Task: estimate the r²SCAN+rVV10 result for GaBi (space group #12).
Answer: states at the Fermi level 0.40 per eV per atom

Task: estimate the r2SCAN result for Ca2TaPt3Si4 (space group #115).
Answer: states at the Fermi level 0.39 per eV per atom

Q: What does r2SCAN give for Sc2Fe3Ru (space group P63/mmc)?
A: The states at the Fermi level is 0.44 per eV per atom.

Q: What does r2SCAN give for ScMg5Ag6 (space group #71)?
A: The states at the Fermi level is 0.40 per eV per atom.

Task: estimate the r2SCAN result for Pd8AuBi2 (space group Imm2).
Answer: states at the Fermi level 0.52 per eV per atom

Task: estimate the r2SCAN result for Au5Sn4Sb (space group R-3m).
Answer: states at the Fermi level 0.45 per eV per atom

Q: What does r2SCAN give for FeRhGe2 (space group #26)?
A: The states at the Fermi level is 0.43 per eV per atom.

Q: What does r2SCAN give for Sc3AsSe2 (space group #12)?
A: The states at the Fermi level is 0.49 per eV per atom.

Q: What does r2SCAN give for Zr2Mn3Ni (space group R-3m)?
A: The states at the Fermi level is 0.55 per eV per atom.

Task: estimate the r2SCAN result for Ca3La2Au2 (space group #12).
Answer: states at the Fermi level 0.78 per eV per atom

Task: estimate the r2SCAN result for MgMn6Si6 (space group P6/mmm).
Answer: states at the Fermi level 0.44 per eV per atom

Q: What does r2SCAN give for Heusler LiAg2In (space group #225)?
A: The states at the Fermi level is 0.27 per eV per atom.